4H-SiC, complex formed by Ge replacing Si and a vacancy on the C sublattice by DFT-r2SCAN → relative energy of the most stable configuration found at 3.61 Å separation (q = 0, closest pair set to zero) 0.57 eV